Simulation summary

Compound	Space group	System	Functional	Remark	Result	observed
cubic scandium sesquioxide	Ia$\bar{3}$	-	DFT-PBE	-	conduction-band effective mass 1.14 m_0	-
Hf$_3$NbN$_4$ (hafnium niobium nitride)	P4/mmm	-	DFT-PBE	-	mean atomic volume 11.5 Å³/atom	-
Fe$_3$CoPtNi intermetallic	P4mm	-	DFT (LDA)	-	spin polarization P close to the Fermi level -60.30 %; highest spin moment of any atom 2.671 μ_B	-
Te$_2$MoO$_9$	Cmmm	-	DFT-PBE	-	E$_f$ -1.13 eV per atom	-
MgCoAu intermetallic	Amm2	under an applied pressure of 2.5 GPa	DFT-PBE	-	computed band-gap energy 0.00 eV	-
cassiterite (tin(IV) oxide)	-	relaxed from the Pnnm structure	PET-MAD-S 1.6 (machine-learned potential)	-	energy difference ΔE vs. the rutile-type polymorph 0.000 meV/atom	-
MgPbO$_3$ (magnesium lead oxide)	R3c	-	r²SCAN+rVV10	without LO-TO splitting	highest optical phonon frequency at Γ 592 cm⁻¹	-
BaMgF2Cl2	Cm	-	DFT (r2SCAN)	-	lattice parameter a 18.40 Å; lattice constant b 4.039 Å; c-axis length 6.941 Å; calculated density 3.538 g/cm^3; average distance from each atom to its closest neighbor 2.257 Å; conventional-cell β 100.0 degrees	-
Cu2Co5Ni	P4/mmm	-	EAM (force field)	-	arithmetic mean of the Voigt and Reuss shear moduli 64.87 GPa; polycrystalline Young's modulus (Hill) 171.5 GPa; elastic stiffness coefficient c$_{11}$ 276.7 GPa; elastic stiffness coefficient c$_{12}$ 70.97 GPa; elastic stiffness coefficient c$_{13}$ 137.0 GPa; elastic stiffness coefficient c$_{33}$ 203.9 GPa	-
Sn$_3$Si$_7$ (tin silicide)	R3m	(0001) biaxial strain, ε = -0.8%	DFT (r2SCAN)	-	computed minimum vertical band gap 0.453 eV	-
SbFeSe$_3$	R3	+1.6% uniaxial strain parallel to [11$\bar{2}$0]	SevenNet-0 (machine-learned potential)	-	mean atomic volume 21.4 Å³/atom	-
HfMoN2	P-6m2	-	PET-OMat-S (machine-learned potential)	-	mean atomic volume 10.7 Å³/atom	-
4H-SiC	P63mc	-2.4% biaxial strain in the (0001) plane	GFN1-xTB (tight binding)	-	energy difference ΔE with respect to the unstrained lattice 20.85 meV/atom; average in-plane stress (tensile positive) -12.76 GPa	-
Na$_3$CuO$_3$ (sodium copper oxide)	P4$_2$/mnm	ε$_{biax}$ = +1.5% in the (110) plane, all other strains zero	DFT-PBEsol	-	energy difference ΔE with respect to the unstrained lattice 2.202 meV/atom; average in-plane stress (tensile positive) 1.982 GPa	-
PbF4	I4/mmm	at 2 GPa	r²SCAN+D3(BJ)	doubtful	harmonic mean of the directional hole effective masses 3.390 m_0	-
TiMoCo	Ima2	-1.2% biaxial strain in the (100) plane	DFT-PBEsol	-	largest Mo–ligand distance in the first coordination shell 3.090 Å; strain perpendicular to the (100) plane 1.019 %	-
Li$_2$TaNbO$_6$ (lithium tantalum niobium oxide)	R3	-	DFT (r2SCAN)	doubtful: it includes the strain energy of another functional's geometry	E$_f$ -2.84 eV per atom	-
Sr$_2$SnS$_4$ (strontium tin sulfide)	Ama2	-	PET-MAD-S 1.6 (machine-learned potential)	-	E$_f$ -1.67 eV per atom	-
Cu2GaAlO4	P-3m1	-	PBE+U	-	mean atomic volume 11.0 Å³/atom	-
YAlN$_2$ (yttrium aluminum nitride)	P3m1	-	revPBE	-	harmonic mean of the directional hole effective masses 1.755 m_0	-
wurtzite aluminium antimonide	-	(0001) biaxial strain, ε = -1.5%	DFT-PBEsol	-	conduction-band effective mass 0.28 m_0	unstrained AlSb (zincblende, F-43m): electron mass 0.39 m_e
LaYS3	P3m1	-	DFT-PBE	-	arithmetic mean of the Voigt and Reuss shear moduli 13.08 GPa; polycrystalline Young's modulus (Hill) 36.65 GPa; elastic stiffness coefficient c$_{11}$ 93.00 GPa; elastic stiffness coefficient c$_{12}$ 65.00 GPa; elastic stiffness coefficient c$_{13}$ 48.91 GPa	-
CrZn$_2$Te$_3$ (chromium zinc telluride)	Imm2	-	DFT-PBEsol	-	net spin moment 0.67 Bohr magnetons per atom	-
WNbO$_4$ (tungsten niobium oxide)	P$\bar{4}$2$_1$m	-	DFT-PBEsol	-	DOS near E$_F$ (about ±0.4 eV) 0.390 states/eV per atom	-
Ti$_3$C$_2$Ta	P6$_3$/mmc	-	PET-OMat-S (machine-learned potential)	-	E$_f$ -0.60 eV per atom	-
Rb$_2$OsBr$_6$ (rubidium osmium bromide)	Fm$\bar{3}$m	-	DFT (LDA)	-	mean atomic volume 28.2 Å³/atom	-
Hf3ZrN4	Imm2	+1% uniaxial strain along [010]	DFT (r2SCAN)	-	lattice parameter a 3.141 Å; lattice constant b 10.97 Å; c-axis length 5.442 Å; calculated density 12.09 g/cm^3; average distance from each atom to its closest neighbor 2.262 Å; minimum distance from Hf to its nearest neighbors 2.255 Å	-
LiCaCu$_4$ intermetallic	Cmmm	-	AM05	-	DOS near E$_F$ (about ±0.2 eV) 0.393 states/eV per atom	-
KFeTe$_2$ (potassium iron telluride)	C2/c	(010) biaxial strain, ε = -1.5%	PBE+U	-	net spin moment 0.00 Bohr magnetons per atom	-
Al$_2$PAs	R3m	-	DFT-PBEsol	-	computed band-gap energy 1.25 eV	-
ZrSn2N4	R3m	-	rev-vdW-DF2	-	computed band-gap energy 1.13 eV	-
bismuth orthotantalate	Cmmm	-	DFT-PBEsol	-	computed band-gap energy 1.81 eV	BiTaO4 (phase not stated): band gap 2.6 eV